ordered Sc0.75Al0.25N (Cmmm) by GW (G0W0 from PBE) → calculated minimum direct energy gap 1.157 eV
InGa3Al2N6 (Cm) by HSE06@PBE → calculated minimum direct energy gap 2.864 eV